Calculated properties

| formula | space group | method | result |
|---|---|---|---|
| Fe3F8 | No. 12 | r2SCAN+U | mass density 3.70 g/cm3; ΔE vs. competing phases 75 meV atom⁻¹ |
| PtMg2Li | No. 225 | r²SCAN | mass density 6.41 g/cm3; cohesive energy 3.32 eV per atom; total density of states (TDOS) at EF 0.35 per eV per atom |
| Chevrel phase LiMo6Se8 | R-3 | r²SCAN | mass density 6.43 g/cm3; ΔE vs. competing phases 19 meV atom⁻¹; cohesive energy 4.40 eV per atom; total density of states (TDOS) at EF 0.59 per eV per atom |
| Mo2AuRbF6 | No. 225 | r2SCAN+U | mass density 6.29 g/cm3; ΔE vs. competing phases 438 meV atom⁻¹; total density of states (TDOS) at EF 0.42 per eV per atom |